1. (0001) face of ruthenium with 25% of its hcp hollows filled by oxygen in a 2×2 superstructure, surface Ru atom (bonded to 9 Ru, and to Cl of the adsorbate; 1.2 Å below the adsorbate-free surface's top heavy atom; one of 3 alike) beside reacted SiCl4 (split into Cl2Si (on O and Ru) and 2 × Cl (on Ru)), areal coverage of 0.99 per square nanometer: r²SCAN ΔSCF on r²SCAN+rVV10 geometries (remark: its lab check passed, but had no case like this; other products may be lower) Ru 3d5/2 binding energy (referenced to the Fermi level, calibrated to one measured line) 279.69 eV, Ru 3d5/2 BE shift from the substrate signal -0.31 eV, ΔBE_initial(Ru 3d5/2) vs. substrate peak -0.22 eV, final-state (screening) contribution to the Ru 3d5/2 binding energy shift from the substrate line -0.09 eV